Simulation summary

(2×1) oxygen-covered W(110) surface (½ ML in threefold sites), reaction Ru(EtCp)2 → C14H17Ru* + H* (by C-H scission, on the surface's metal atoms; Ru(EtCp)2 = bis(ethylcyclopentadienyl)ruthenium) at a full inhibitor layer of aniline (bound by aniline → C6H6N* + ½ H2; 3.5 per nm²), supercell area of 1.70 nm²
functional: r2SCAN+rVV10
remark: an unconfirmed saddle; the inhibitors move aside, over an unknown barrier
Bader net atomic charge of the reacting W at the saddle point: 0.91 e
Bader net atomic charge of the reacting C at the saddle point: -0.35 e
Bader net atomic charge of the reacting H at the saddle point: -0.20 e